Task: estimate the HSE06 ΔSCF on r2SCAN+rVV10 geometries result for a surface Y atom (bonded to 5 O; 0.8 Å below the surface's top heavy atom; one of 12 alike) of C-type (bixbyite) Y2O3(111) without adsorbates (remark: its lab check passed, but had no case like this; less sure for a transition metal in a compound).
Answer: core-level Y 3d5/2 binding-energy shift (relative to the substrate's own line) 0.05 eV